First-principles data

HSE06//r²SCAN+rVV10 gives the reaction F(g) → F(surface) on initially bare diamond(100), with symmetric dimers (2×1), after adsorbing 23.7 F per nm² (1.01 nm² cell) (remark: r2SCAN+rVV10 missed its lab check on metals; a rebuilt layer, which a real surface needn't reach; r2SCAN+rVV10's magnetism here may be an artefact) a ΔEr averaged over coverage from 0 to this value of -3.80 eV.